Within r2SCAN meta-GGA, CdPdAu6 in No. 139 is found to have a softest optical mode frequency at q = 0 (negative if unstable) of 50.94 cm⁻¹.